First-principles data

Calculations on the tetragonal Ta$_{3}$ZrC$_{4}$(1 0 0) surface (I4/mmm) with the study of adsorption in BEEF-vdW (on RPBE's structures) yield a spread of the adsorption energy of CO over BEEF-vdW's ensemble of 0.15 eV. With the study of adsorption in BEEF-vdW (on RPBE's structures), we obtain for the tetragonal WSi(0 0 1) surface (P4/nmm) a spread of the adsorption energy of CO over BEEF-vdW's ensemble of 0.31 eV.